Calculations on the reaction N-H* + CoCp2 → N-Co(C5H5)* + CpH (first ligand exchange) on β-Si₃N₄(0001), surface coverage 6.0 NH₂ nm⁻² and 6.0 NH nm⁻² (1.50 nm² surface cell) with HSE06-D3(BJ)//r2SCAN+rVV10 (remark: not checked against measurements; its electronic state is in doubt) yield a reaction energy (from the separated reactants to the separated products) of 0.64 eV, a reaction energy (from the separated reactants to the separated products, at the best site found) of 0.26 eV and a desorption energy of the gaseous product of -0.54 eV.
Calculations on CCHCHCO(a) → CCCHCO(a) + H(a) on the Mo(110) facet with optB88-vdW//rev-vdW-DF2 (remark: not checked against measurements) yield a reaction energy (each species adsorbed separately) of 0.13 eV.
With r2SCAN+rVV10//rev-vdW-DF2, we obtain for the reaction CH3C(O)C(CH)CH2* + O* → CH2C(CH)C(CH2)O* + OH* on Ru(10-11) (remark: not checked against measurements) a reaction energy (each species adsorbed separately) of 0.20 eV.
Calculations on the reaction AlH2(hfac)* → AlH2* + hfac* on Rh(111) (hfac: hexafluoroacetylacetonate) with optB88-vdW//rev-vdW-DF2 (remark: this method puts whole depositions too far uphill; a bond is so stretched that an adsorbate may be little more than its pieces) yield a reaction energy (each species adsorbed separately) of 0.70 eV.
Calculations on the reaction Si-H* + aniline → Si-NHPh* + H2 on α-cristobalite SiO₂(101) surface with 4.9 Si-H groups per nm² (1.63 nm² supercell) with ωB97M-V//r2SCAN+rVV10 (remark: not checked against measurements) yield a reaction energy (from the separated reactants to the adsorbed products) of -0.85 eV, a reaction energy (from the separated reactants to the separated products) of -0.78 eV and a desorption energy of the gaseous product of 0.06 eV.
Calculations on the reaction C6H6N* + NH3 → aniline + NH2* at a full inhibitor layer of aniline (bound by aniline → C6H6N* + ½ H2; 2.0 per nm²) on pristine W(110) (1.48 nm² supercell) with RPBE//r2SCAN+rVV10 (remark: r2SCAN+rVV10 missed its lab check on layers' densities and losses; the reference surface relaxed to a lower form) yield a reaction energy (from the separated reactants to the adsorbed products) of 0.67 eV, a reaction energy (from the separated reactants to the separated products) of 0.01 eV and a desorption energy of the gaseous product of -0.66 eV.
Calculations on hydrogen transfer from adsorbed Ta(CH₃O)₃(NH₂) to the N-terminated ε-TaN(10-11) surface to form adsorbed Ta(CH₃O)₃(NH) with RPBE//rev-vdW-DF2 (remark: this method puts whole depositions too far uphill) yield a reaction energy (each species adsorbed separately) of -0.64 eV.
With rev-vdW-DF2//r2SCAN+rVV10, we obtain for the reaction MoCl5 → MoCl4* + Cl* at a full inhibitor layer of acetylacetone (enol) (bound by Hacac → C5H7O2* + H*; 2.6 per nm²), less one molecule per cell, on clean C54-TiSi₂(001) (1.57 nm² supercell) (remark: not checked against measurements; other bonds change too; the inhibitors move aside, over an unknown barrier; the slab has a lower form) a reaction energy (from the separated reactants to the adsorbed products) of -5.71 eV.
Calculations on the reaction Al(CH3CH(CH2)CH3)2(iPr-amd)* → Al(CH3CH(CH2)CH3)(iPr-amd)* + CH3CH(CH2)CH3* on Al/Co-terminated CoAl(110) (iPr-amd: N,N'-diisopropylacetamidinate) with optB88-vdW//rev-vdW-DF2 (remark: this method puts whole depositions too far uphill) yield a reaction energy (each species adsorbed separately) of -1.06 eV.
Calculations on the reaction SiH3SiH2SiH2* → SiH2SiH2* + SiH3* on Si-terminated tetragonal MoSi2(112) with RPBE//rev-vdW-DF2 (remark: not checked against measurements) yield a reaction energy (each species adsorbed separately) of -0.90 eV.
Calculations on the reaction Ti(CH3CH(CH3)O)4(NH)* → Ti(CH3CH(CH3)OH)(CH3CH(CH3)O)3N* on N/Ti-terminated TiN(100) with RPBE//rev-vdW-DF2 (remark: this method puts whole depositions too far uphill) yield a reaction energy (each species adsorbed separately) of 1.02 eV.
Calculations on the reaction H* + H* → H2(g) (recombinative desorption) at the two atoms of the upper terrace's last dimer (Ge-H and Ge-H) on otherwise clean Si(001)-2×1 with rebonded SB steps (4.73 nm² cell) with r2SCAN+rVV10 (remark: not checked against measurements; a structure isn't fully relaxed; the steps were kept buckled, though a level form with spins is lower in some methods) yield a reaction energy (to the separated products) of 1.27 eV, a reaction energy (to the adsorbed products, before desorption) of 1.22 eV and a desorption energy of the gaseous product of 0.05 eV.
With r2SCAN+rVV10, we obtain for the reaction Al-O + HF → Al-F + H-O of one molecule with one Al-O bond in vitreous Al₂O₃ (averaged over 3 representative bonds) (remark: this method missed its lab check on reaction energies; a learned potential made the glass; the search is unsure in glasses with a metal; many such bonds gave no path; at some sites the attacked bond doesn't fully break) a reaction energy (from the free gas and the empty glass, negative if favourable) of -0.17 eV.
With rev-vdW-DF2 on r2SCAN+rVV10 geometries, we obtain for the reaction Si-C + NH3 → Si-NH2 + H-C of one molecule with one Si-C bond in hydrogenated amorphous SiC with 42 atomic percent hydrogen (simulated as Si₄₀C₄₄H₆₀) (one representative site: d(Si–C) = 1.9 Å, attacked Si neighbors 4 C, leaving C neighbors 2 H + 2 Si, ∠Si–C–X = 106°, 108°, 109° from this bond) (remark: the same calculation in r2SCAN+rVV10 missed its lab check on reaction energies; the glass is a bond-switching model) a reaction energy (from the free gas and the empty glass, negative if favourable) of 1.77 eV.
With HSE06-D3(BJ)//r2SCAN+rVV10, we obtain for the etch step (*Ge)SiF3 + F2(g) → *GeF + SiF4(g) (F2 breaking the last Si-Ge back bond; once the site has reacted with 2 F2; Ge in place of two of the site's Si neighbours) on Si(100)-(2×1), with one F on each dimer atom (1.18 nm² cell) (remark: not checked against measurements) a reaction energy (from the separated reactants to the separated products) of -6.66 eV.
Calculations on the etch step *Sr + *OH + HCl(g) → *Sr-Cl + H2O(g) (HCl turning OH into H2O, with its Cl going to Sr) on hydroxylated tetragonal SrTiO3(001), SrO-ended, with 3.3 OH that bridge two Sr and 3.3 lattice OH per nm² (1.21 nm² surface cell) with HSE06-D3(BJ)//r2SCAN+rVV10 (remark: not checked against measurements; the surface is metastable, as it has a lower form) yield a reaction energy (from the separated reactants to the separated products) of -0.60 eV, a reaction energy (from the separated reactants to the separated products, at the best site found) of -1.25 eV and a reaction energy (from the separated reactants to the adsorbed products, before desorption) of -1.81 eV.
Calculations on the reaction Si-CH3 + H2 → Si-H + CH4 of one molecule with one Si-CH3 bond in organosilicate glass (SiCOH) with two methyl groups to three Si (modelled as Si27C18O45H54) (at one 1.83 Å bond picked as typical, with the attacked Si bonded to 3 O and 1 C, and the leaving C to 3 H and 1 Si at angles of 109°, 111° and 112° to the bond) with PBE0-D3(BJ) on r2SCAN+rVV10 geometries (remark: the same calculation in r2SCAN+rVV10 missed its lab check on reaction energies; the glass is a bond-switching model) yield a reaction energy (from the free gas and the empty glass, with the by-product removed to the gas, negative if favourable) of -0.09 eV.